Compound, Symmetry, System, Method, Remark, Result
GePd2Sb, Pmc2_1, -, PBEsol, -, electronic density of states near the Fermi level (within about 0.2 eV) 0.454 states/eV per atom; isotropic shear modulus μ (Hill approximation) 31.41 GPa; modulus of elasticity (Hill average) 86.39 GPa; VRH Poisson's ratio 0.375; longitudinal acoustic velocity (polycrystalline average) 4.092 km s⁻¹; polycrystalline transverse sound velocity 1.828 km s⁻¹
CdHg4SeTe4, R3m, +4.5% biaxial strain in the (11-20) plane, SevenNet-l3i5 (machine-learned potential), without LO-TO splitting, highest optical phonon frequency at Γ 152 cm-1
Ca3Cu2, P-3m1, -, r²SCAN, -, heat of formation 0.03 eV per atom
AlP, P42/mnm, +1% biaxial strain in the (100) plane, rSCAN, -, volume per atom 21.6 Å^3/atom
ordered Hg0.4Zn0.6S, R3m, +2% uniaxial strain along [11-20], HSE06, -, frequency of the lowest Γ-point optical mode (negative values denote imaginary frequencies) 25.11 cm-1
HgZn3S3Se, P3m1, -, HSE06, -, calculated E_g 1.89 eV
ClFPtTe, P-1, -, GAM, doubtful, directionally averaged hole effective mass (harmonic mean) 1.954 m₀
Mg2S3TeZn2, R3m, "+1.5% biaxial strain in the (0001) plane, other dimensions held", r²SCAN, -, frequency of the lowest Γ-point optical mode (negative values denote imaginary frequencies) 36.95 cm-1